With optB88-vdW on rev-vdW-DF2 geometries, we obtain for an ordered monolayer of the silanetriol C12H12O3Si (O-H* + R-Si(OH)3 → O-Si(OH)2R* + H2O, R = biphenyl-4-yl) on hydroxylated α-Al2O3(0001) (15.3 bridging OH/nm²) (2-molecule cell, 3.41 molecules/nm²) (remark: not checked against measurements; the silanes aren't cross-linked) a grafting energy per molecule from the vapour onto the ungrafted surface (favourable when negative) of -1.13 eV. Calculations on an ordered monolayer of the phosphonic acid C18H39O3P (R-PO(OH)2 → RPO3H* + ½ H2, R = octadecyl) on bare Cu(100) surface (1-molecule cell, 3.94 molecules/nm²) with BEEF-vdW on rev-vdW-DF2 geometries (remark: not checked against measurements) yield a grafting energy per molecule from the vapour onto the ungrafted surface (favourable when negative) of -2.26 eV and a work function Φ of the uncoated substrate of 4.77 eV. With r²SCAN+rVV10 on rev-vdW-DF2 geometries, we obtain for an ordered monolayer of the thiol C12H10S (R-SH → RS* + H*, R = biphenyl-4-yl, H* on a surface anion) on (-111) face of bare monoclinic HfO2 (1-molecule cell, 2.29 molecules/nm²) (remark: not checked against measurements) a grafting energy per molecule from the vapour onto the ungrafted surface (favourable when negative) of -2.63 eV. Calculations on an ordered monolayer of the carboxylic acid C19H38O2 (R-COOH → RCOO* + ½ H2, R = octadecyl) on bare W(110) surface (1-molecule cell, 4.72 molecules/nm²) with BEEF-vdW on rev-vdW-DF2 geometries (remark: not checked against measurements) yield a grafting energy per molecule from the vapour onto the ungrafted surface (favourable when negative) of -3.18 eV and a work function Φ of the uncoated substrate of 5.07 eV.